With r2SCAN+rVV10, we obtain for PbThI6 in P-31c an electron mass (in the ab plane) of 1.2 m_e and an electron mass (along c) of 0.71 m_e.

With r2SCAN+U+rVV10, we obtain for Rb2NaVI6 in C2/m an electron mass (along b) of 1.4 m_e and an electron mass (at 5° from c) of 26 m_e.

With r²SCAN, we obtain for Ba4Y3F17 in P1 an electron mass (at 17° from c) of 1.5 m_e, an electron mass (at 22° from [11−1]) of 1.7 m_e and an electron mass (at 20° from the normal to the ac plane) of 1.8 m_e.

Calculations on Rb4Ni3F10 in I4/mmm with r2SCAN+U yield an electron mass (in the ab plane) of 2.8 m_e.

With r2SCAN+rVV10, we obtain for KCaI2Br in P21/m an electron mass (along b) of 0.39 m_e, an electron mass (at 2° from c) of 0.84 m_e and an electron mass (at 2° from the normal to the bc plane) of 6.7 m_e.

Calculations on Sr4MnN4 in P-1 with r²SCAN yield an electron mass (at 20° from the normal to the bc plane) of 0.87 m_e, an electron mass (at 19° from b) of 2.2 m_e and an electron mass (at 5° from the normal to the ab plane) of 4.5 m_e.

With r²SCAN, we obtain for SrCu2GeS4 in I-42m an electron mass (in the ab plane) of 0.53 m_e and an electron mass (along c) of 0.51 m_e.

Calculations on Li3Pb2USe6 in C2/m with r2SCAN+rVV10 yield an electron mass (along a) of 9.0 m_e, an electron mass (along b) of 11 m_e and an electron mass (normal to the ab plane) of 41 m_e.